An In atom occupying a Pb lattice site (In$_\text{Pb}$) in BaPbHf$_{2}$O$_{6}$ (space group Amm2) (sublattice concentration 1/4) was studied in HSE, where its unit cell dimension a equals 8.280 angstrom, its unit-cell parameter b equals 5.861 angstrom, its lattice constant c equals 5.938 angstrom, its average distance from the dopant site to its nearest neighbor equals 2.232 angstrom and its change in average atomic volume equals -0.398 %. N substituting for S (next to 3 Ta) in TaSn2S2Se4 (space group P3m1) (1 in 8) was studied in r2SCAN+D3(BJ), where its electronic density of states near the Fermi level (within about 0.4 eV) equals 0.240 states/eV per atom. Within optB88-vdW, Mg$_{2}$ZrIr$_{3}$ (space group P2/m) is found to have an electronic density of states near the Fermi level (within about 0.4 eV) of 0.309 states/eV per atom. Within HSE, a (1 1 0)-oriented Ti$_{2}$Ni surface (space group I4/mmm) (t$_{film}$ = 12.6 Å) is found to have a calculated bandgap of 0.0 eV. Within r2SCAN-L, a Pd atom occupying a Rh lattice site (Pd$_\text{Rh}$) (site 4 of 4) in W$_{2}$Rh$_{9}$Zn (space group P4/mmm) (5.56% Pd substitution) is found to have an electronic density of states near the Fermi level (within about 0.4 eV) of 0.774 states/eV per atom. La$_{2}$Pt$_{4}$AgGa$_{3}$ (space group P$\bar{4}$m2) was studied in GGA-PBEsol, where its electronic density of states near the Fermi level (within about 0.4 eV) equals 0.531 states/eV per atom. Within HSE, a (11$\bar{2}$0)-oriented NaRhS$_{2}$ surface (space group P$\bar{3}$m1) (t$_{film}$ = 3.6 Å) (remark: doubtful) is found to have a work function of 5.2 eV. Within HSE, a (1 1 0)-oriented Ti$_{3}$RuPd$_{4}$ surface (space group P4/mmm) (t$_{film}$ = 4.5 Å) is found to have a calculated bandgap of 0.0 eV. A Br atom occupying an I lattice site (Br$_\text{I}$) (site 1 of 2) in CsRb$_{2}$YI$_{6}$ (space group R3) (sublattice concentration 1/18) was studied in GGA-PBEsol, where its energy of substitution equals -0.6 eV. Within r²SCAN, a (10$\bar{1}$0)-oriented Na$_{3}$Sr$_{3}$Sb$_{2}$Bi surface (space group P$\bar{6}$2m) (t$_{film}$ = 7.1 Å) is found to have an E$_{surf}$ of 0.7 J/m². Within r²SCAN, Ca$_{3}$Pt$_{3}$Cu (space group Cmcm) is found to have an electronic density of states near the Fermi level (within about 0.4 eV) of 0.381 states/eV per atom. Within HSE, bcc chromium metal is found to have an electronic density of states near the Fermi level (within about 0.2 eV) of 0.422 states/eV per atom and a Fermi-surface average of v$_{F}$ of 7.495 10⁵ m/s. Within HSEsol, the (100) surface of TlInF3 (space group I4/mmm) (4.3 Å film) is found to have a calculated direct band gap of 4.932 eV. Nb$_{2}$IrCo$_{3}$ (space group P6$_{3}$/mmc) was studied in MACE-MPA-0 (machine-learned potential), where its K$_{0}$ equals 234 GPa. Within r²SCAN, a (1 1 0)-oriented Ti$_{2}$MoCu surface (space group Fm$\bar{3}$m) (t$_{film}$ = 6.5 Å) is found to have an electronic density of states near the Fermi level (within about 0.2 eV) of 1.003 states/eV per atom. Within GGA-PBEsol, a (10-10) film of RhIn2 (about 13 Å thick, with Mg for the outermost In) is found to have a nearest-neighbor distance averaged over all atoms of 2.669 angstrom, a thickness excluding van der Waals radii of 10.88 angstrom and a nearest-neighbor distance between a substituted site and the rest of the film of 2.603 angstrom. Within PBEsol+DMFT, the (110) surface of MgScHfFe (space group P4mm) (6.5 Å film) is found to have a maximum long-time d-shell magnetic moment in the paramagnetic phase of 0.253 Bohr magnetons, a maximum instantaneous local moment of a d shell of 1.759 Bohr magnetons and a quasiparticle mass enhancement 1/Z of 1.123. Fr$_{3}$Y$_{2}$LuS$_{6}$ (space group C2/m) was studied in PET-MAD-S 1.6+D3(BJ) (machine-learned potential), where its cell volume per atom equals 29 Å^3/atom. Within SevenNet-0 (machine-learned potential), Nb$_{4}$InC$_{2}$P (space group P$\bar{6}$m2) is found to have a lowest optical-branch frequency at the BZ center (negative for an imaginary mode) of 55.53 cm-1. A neutral vacant In site (Va$_\text{In}$) (site 2 of 6) in ordered In$_{0.75}$Ga$_{0.125}$Al$_{0.125}$N (space group Cm) (calculated in a cell of 32 atoms) was studied in LDA, where its total spin moment per cell equals 2.991 Bohr magnetons and its largest on-site spin moment equals 0.768 Bohr magnetons. ordered BeZnTe$_{0.5}$S$_{1.5}$ (space group Cm) was studied in PET-OMat-S (machine-learned potential), where its E$_{f}$ equals -0.7 eV atom⁻¹. a (1 0 0)-oriented BaAg$_{2}$Sn$_{2}$ surface (space group I4/mmm) (t$_{film}$ = 9.6 Å) was studied in HSE, where its work function equals 3.7 eV. Within HSE, Nb$_{2}$MnSi$_{2}$ (space group P4/mbm) (remark: not the ground state) is found to have a calculated bandgap of 0.0 eV. Within HSE, a Sb atom occupying a Bi lattice site (Sb$_\text{Bi}$) (next to 6 Te) in GeBi$_{4}$STe$_{6}$ (space group P$\bar{3}$m1) (sublattice concentration 1/12) is found to have a calculated max. energy gap near E$_{F}$ of 0.750 eV and a calculated energy of the lowest unoccupied state relative to the highest occupied state of 0.750 eV.